Calculated properties

Zn2SiO4 (Fd-3m) by DFT-r2SCAN → crystal density 5.48 g cm⁻³, E_hull (compound itself excluded from the hull) 100 meV per atom, energy of cohesion 4.87 eV atom⁻¹; vs experiment: Zn2SiO4 (willemite, R-3): density 4 g/cm³
LaTaC2 (lanthanum tantalum carbide) (R-3m) by r²SCAN+rVV10 → E_f -0.33 eV atom⁻¹